DFT results

Compound & Space group & Method & Result \\
\hline
Cs2NaCrF6 & R-3m & HSE06 hybrid DFT & Λ at κ_cum/κ_L = 0.5 (HSE06 phonon BTE, 300 K) 13.6 nm; HSE06-BTE ratio of four-phonon to total scattering for heat-conducting modes at T = 300 K 17.5 %; HSE06 isotope effect P = κ_pure/κ_nat − 1 on the lattice thermal conductivity at 300 K 0.08 % \\
LiGd2RuO6 & P21/c, #14 & HSE06 hybrid DFT & Λ at κ_cum/κ_L = 0.5 (HSE06 phonon BTE, 300 K) 33.2 nm; HSE06-BTE ratio of four-phonon to total scattering for heat-conducting modes at T = 300 K 8.3 % \\